[GGA-PBEsol] BaZn2InSn [I-4m2, no. 119]: resistivity at 300 K = 19.2 μΩ cm
[r²SCAN] IrCu2 [Immm, no. 71]: resistivity at 300 K = 7.1 μΩ cm
[GGA-PBEsol] rock-salt tantalum monocarbide [Fm-3m, no. 225], (110) biaxial strain, ε∥ = +1.6%, ε⊥ = 0: resistivity at 300 K = 18.4 μΩ cm [experiment: unstrained TaC (fcc, Fm-3m): resistivity 30 μΩ cm (293 K)]
[GGA-PBEsol] ZrWGe2Si2 [C2/m]: resistivity at 300 K = 16.1 μΩ cm
[r²SCAN] ZrCuAl2 [P4/mmm, no. 123]: resistivity at 300 K = 14.0 μΩ cm
[r²SCAN] La2AgAl7 [P-4m2]: resistivity at 300 K = 50.9 μΩ cm
[GGA-PBEsol] ScCu5 [P6/mmm, no. 191]: resistivity at 300 K = 13.3 μΩ cm
[GGA-PBEsol] Mo4Al3 [P6/mmm], on the lattice of Nb4Al3 (remark: doubtful): resistivity at 300 K = 148.8 μΩ cm